- BaSrAg4Al2 (C2/m), 2:2 superlattice: WC (remark: doubtful: it includes the strain energy of another functional's geometry) E_f -0.2 eV per atom
- CoVSe3 (P21/m): LAK calculated band gap 0.0 eV